formula & symmetry & method & remark & computed band gap [eV] \\
\hline
AlB2-type erbium disilicide & - & r2SCAN & 4f levels left out & 0.00 \\
C15 ZrFe$_2$ & Fd-3m & r2SCAN & - & 0.00 \\
Ca$_4$SiI$_4$ & C2/m & HSE06 & - & 1.11 \\
Rb$_2$VCl$_4$ & I4/mmm & HSE06 & - & 4.03 \\
CaAu4Si & Cmcm & HSE06 & - & 0.00 \\
CaLa$_2$Ru$_6$P$_6$ & Immm & r2SCAN & - & 0.00 \\
Li$_4$NiNbO$_6$ & C2 & HSE06 & - & 2.22 \\
K$_2$OsNCl$_5$ & Pnma & HSE06 & - & 3.34 \\
C$_{11}$H$_{14}$N$_2$OS & P-1 & r2SCAN+rVV10 & - & 3.24 \\
Ca$_2$Sc$_2$Sn$_2$O & I4/mmm & r2SCAN & - & 0.00 \\
AcMg$_2$TaN$_4$ & Pmn2$_1$ & HSE06 & - & 2.96 \\
Ba$_4$As$_2$S & I-42d & HSE06 & - & 1.78 \\
sodium trisilicate & C2/c & HSE06 & - & 6.82 \\
Cs$_2$Ag$_3$Br$_5$ & C2/m & HSE06 & - & 3.16 \\
Ga27As26N & F-43m & HSE06 & - & 0.57 \\
ZnInCl$_3$ & Cc & HSE06 & - & 4.39 \\
AgMgRuF6 & P-31c & HSE06 & - & 2.65 \\
NaTl2US4 & P2/m & HSE06 & - & 1.53 \\
Ag$_2$FeF$_6$ & P4$_2$/mnm & HSE06 & - & 0.00 \\
C$_3$H$_7$NNiO$_7$ & P2$_1$2$_1$2$_1$ & HSE06 & - & 5.84 \\
BaSr3Zr4O12 & Pm & GW (G0W0@r2SCAN) & - & 5.71 \\
Nb$_6$Ir$_7$Al$_{16}$ & Fm-3m & r2SCAN & - & 0.00 \\
C8H8Cu3I3N6S & P-1 & HSE06 & - & 3.30 \\
Li2Cu2ZrS4 & C2/m & r2SCAN & - & 0.32 \\
InSb$_3$S$_6$ & P2$_1$/m & HSE06 & - & 1.76 \\
AuTi$_3$N$_2$ & P6$_3$/mmc & r2SCAN & - & 0.00 \\
MnTeS2 & P2/m & HSE06 & - & 0.00 \\
Ba$_2$HfO$_4$ & Pbam & GW (G0W0@r2SCAN) & - & 4.91 \\
Pd$_5$PbSi & P4/mmm & HSE06 & - & 0.00 \\
Cs$_3$LaAc$_2$S$_6$ & C2/m & HSE06 & - & 3.49 \\
zirconium nitride fluoride & R-3m & HSE06 & - & 3.19 \\
NaFeTiTe$_3$ & P-1 & HSE06 & - & 0.71 \\